Calculated properties

[r2SCAN+rVV10] monoclinic Bi2Cr4O15 (No. 5): magnetic moment per atom = 0.00 Bohr magnetons per atom